{"formula": "(100)-oriented cubic Ca3MgSe4 surface", "sg": "No. 221", "xc": "r2SCAN+rVV10", "surface energy [J/m2]": 0.5}
{"formula": "Ir4Cu2Ga9", "sg": "R3", "case": "interstitial He", "xc": "DFT-r2SCAN", "remark": "in a cell of 15 atoms", "binding energy of one added He atom [eV]": -1.02, "volume that one added He atom takes up [Å³]": 3.6}
{"formula": "CoIr3Be4", "sg": "Im-3m", "case": "transition: Néel", "xc": "r2SCAN disordered spins", "mean-field Néel temperature from disordered spins [K]": 61}
{"formula": "η-Ti3Cu3O", "xc": "DFT-r2SCAN", "bulk modulus [GPa]": 168}
{"formula": "NaCd26Se26I", "sg": "F-43m", "xc": "HSEsol", "energy of formation [eV/atom]": -0.7}
{"formula": "(100)-oriented orthorhombic BiCu2SbS4 surface", "sg": "No. 31", "xc": "r2SCAN+D4", "surface energy [J/m2]": 0.5}
{"formula": "triclinic KNaSbAsF10", "sg": "No. 1", "xc": "r2SCAN+rVV10", "density [g/cm³]": 3.51, "energy above competing phases [meV/atom]": 42, "cohesive energy [eV/atom]": 3.86}
{"formula": "tetragonal AgHg2InS4", "sg": "No. 121", "case": "neutral silver vacancy", "xc": "DFT-r2SCAN", "change of the net moment by a vacancy [μB]": 0.00}
{"formula": "Sc3Rh5B2", "sg": "P4/mbm", "case": "(311) surface", "xc": "DFT-r2SCAN", "surface energy [J/m2]": 2.1}
{"formula": "triclinic Zn3Si5N8", "sg": "No. 1", "xc": "DFT-r2SCAN", "calculated band gap [eV]": 1.6}
{"formula": "Pb2Hf2Ge11O30", "sg": "C2/m", "xc": "r2SCAN+rVV10", "volume [Å³/atom]": 10}
{"formula": "BaAg2GeS4", "sg": "I222", "xc": "DFT-r2SCAN", "net moment [μB/atom]": 0.0}